formula	space group	system	experimental value	method	remark	result
AuCsSe2S(001)	C2/c	10.6 Å thick film	-	MS0	doubtful: it includes the strain energy of another functional's geometry	surface energy 0.1 J/m2
Pt2Ru3La8	P-1	-	-	r2SCAN	-	lattice constant a 7.089 Å; lattice constant b 7.937 Å; lattice constant c 8.734 Å
Zn2Y3Si4	C2/m	-	-	PET-OMat-S (machine-learned potential)	-	bulk modulus 91 GPa
hexagonal GaInO3	P63/mmc	Te substitutional on Ga, dopant: Te, 12.5%	undoped GaInO3 (β-Ga2O3 type, C2/m): band gap 3.3 eV (approximate)	r2SCAN+rVV10	doubtful: the moment doesn't fit the electron count, so bands are partly filled on this k-mesh	calculated widest gap near the Fermi level 1.255 eV; calculated gap between filled and empty levels 0.000 eV
Ba5AgZn4	P4/mmm	-	-	HSE06	-	calculated band gap 0.0 eV
Sn4Zn3CuBa2	C222	-	-	r2SCAN	-	density of states within about 0.4 eV of the Fermi level 0.311 states/eV per atom
SnInY4C2	P-6m2	Pb substitutional on In, site fraction 1/4	-	MACE-MPA-0 (machine-learned potential)	-	substitution energy -0.5 eV
Ni5CoFe6Mn3	Cm	-	-	PET-OMat-S (machine-learned potential)	-	formation energy 0.0 eV/atom
TaMoFe4	-	(10-10) film, about 8 Å thick, with Ru for the outermost Fe	-	r2SCAN	doubtful	work function 4.4 eV
Hf6CoPd2	Amm2	(010) surface, 20.6 Å film	-	r2SCAN+rVV10	-	density of states within about 0.2 eV of the Fermi level 0.931 states/eV per atom
Ti3Co2Al3	P-62m	neutral Ti-on-Al antisite, 24-atom cell, from the pure elements	-	PBEsol	-	formation energy 1.4 eV
In2Al4PSb5	P1	neutral In-on-Sb antisite (site 3 of 5), 24-atom cell	-	PBEsol	-	mean outward shift of the defect site's first shell of neighbours 0.013 Å; largest shift of a host atom 0.156 Å
Pd4Ag	Immm	(001) surface, 13.8 Å film	-	PBEsol	-	density of states within about 0.2 eV of the Fermi level 1.801 states/eV per atom
Cu2GeS3 (copper germanium sulfide)	Imm2	(100)-oriented surface, 9.4 Å thick film	-	r2SCAN	-	ionization potential 5.3 eV
AlCuIrNb	F-43m	In substitutional on Al, site fraction 1/8	-	r2SCAN	-	substitution energy 1.2 eV
RbCsO2Cl(010)	Cm	7.3 Å thick film	-	PBEsol	doubtful: the cells may differ in a second way, such as a distortion that only some of them made, so their differences needn't come from the stated change	surface energy 0.2 J/m2
WV6Si	Pm-3	Hf substitutional on vanadium, site fraction 1/24	-	HSE12	doubtful: the cell isn't fully relaxed	density of states within about 0.4 eV of the Fermi level 0.505 states/eV per atom
SrAu2P	I-4m2	(100) surface, 4.3 Å film	-	HSE06	doubtful: it includes the strain energy of another functional's geometry	surface energy 0.7 J/m2
Cu3Pd3Cr	-	(0001) thin film, slab thickness of about 11 Å, surface indexed in the ordered cell	-	HISS	not the ground state	work function 4.8 eV
NbZr2Hf2S10	P3m1	I substitutional on S (site 4 of 10), site fraction 1/30	-	LDA	doubtful: it includes the strain energy of another functional's geometry	substitution energy 0.4 eV
ordered RuSi0.125Ge0.875	R3	-	-	HSE06	-	volume 14 Å³/atom
AgPd5(101)	P4/mmm	10.7 Å thick film	-	HISS	-	density of states within about 0.2 eV of the Fermi level 0.695 states/eV per atom
InNi3RuSi7	P1	two dopants in close proximity	-	optPBE-vdW	-	density of states within about 0.4 eV of the Fermi level 0.294 states/eV per atom
Y4AgSeS2	P2/m	Br substituting for S (site 2 of 2), 1 in 8	-	PBEsol	-	substitution energy 2.2 eV
Cu2SnSSe2	Cm	-	-	PBEsol	-	calculated gap between filled and empty levels 0.015 eV
In6ZnY	P4/mmm	Pb substitutional on In (site 1 of 2), site fraction 1/24	-	r2SCAN	-	lattice constant a 6.699 Å; lattice constant c 4.329 Å; mean distance from the doped site to its 12 nearest neighbours 3.301 Å; change in volume per atom 0.740 %
KSnF3 (potassium trifluorostannate(II))	R-3	(10-11)-oriented surface, 21.4 Å thick film	-	LDA	doubtful: it includes the strain energy of another functional's geometry	surface energy 0.5 J/m2
MnMo2V6(010)	C2/m	8.5 Å thick film	-	r2SCAN+rVV10	-	surface energy 3.1 J/m2
Ru2Co4Cu	P3m1	Al substituting for Co (site 6 of 8), 12.5% Al	-	PBEsol	-	density of states within about 0.4 eV of the Fermi level 1.012 states/eV per atom; spin polarisation near the Fermi level -26.38 %; net spin moment of the cell 9.747 μB; largest spin moment on one atom 1.700 μB
Bi2S3	R-3c	(0001) surface, 9.3 Å film	-	LDA	-	surface energy 0.5 J/m2
Ru4VNb3	P4/mmm	neutral vanadium vacancy, 32-site supercell, all Δμ = 0 relative to the elemental phases	-	PET-OMat-S (machine-learned potential)	-	formation energy 2.1 eV
CrNbP	P31m	-	-	LDA	-	density of states within about 0.4 eV of the Fermi level 0.866 states/eV per atom; largest spin moment on one atom 0.000 μB